Simulation summary

At the r²SCAN level, CrInMgS4 (Imma) shows a quadrupole coupling size (In) of 67.5 MHz, a highest NQR line (In) of 11.1 MHz, a field gradient Vzz (Cr) of -0.91 ×10²¹ V/m², a field gradient's asymmetry (Cr) of 0.75, a quadrupole coupling size (Cr) of 3.30 MHz and a highest NQR line (Cr) of 1.80 MHz.
At the r2SCAN+U level, CoTlFr2F6 (Immm) shows a quadrupole coupling size (Co) of 235 MHz and a highest NQR line (Co) of 50.3 MHz.